Simulation summary

Q: What does LDA give for the GeSi₆C(11-20) surface [R3m] (3.7-Å-thick slab)?
A: The electron affinity is 4.62 eV.